Computed values

At the MACE-MPA-0 (machine-learned potential) level, BaCa2MgSnSiO8 (space group P3) (remark: doubtful: the cell and its end members may not have kept one structure) shows a mixing enthalpy with respect to P-3 BaCa2MgSi2O8 and P-3 BaCa2MgSn2O8 of 30.16 meV atom⁻¹.